RbEuI3 (space group Cmcm) by r2SCAN+rVV10 → isochoric specific heat at 298 K 0.200 J/(g K)
Rb3Mn2Br2Cl5 (space group I4/mmm) by r2SCAN+U+rVV10 → mean phonon frequency (Rb) 67 cm-1, mean phonon frequency (Mn) 152 cm-1, mean phonon frequency (Br) 83 cm-1, mean phonon frequency (Cl) 147 cm-1
Zn2GeSe4 (space group I-42m) by r²SCAN → energy above hull 10 meV/atom, cohesive energy 3.03 eV/atom, density 5.02 g/cm³
calcite-type ScBO3 (space group R-3c), holes by r2SCAN + spin-orbit coupling → Seebeck coefficient at 300 K (doping 1e+18 per cm³) 771 μV/K, Seebeck coefficient at 300 K (doping 1e+19 per cm³) 573 μV/K, Seebeck coefficient at 300 K (doping 1e+20 per cm³) 376 μV/K, Seebeck coefficient at 300 K (doping 1e+21 per cm³) 189 μV/K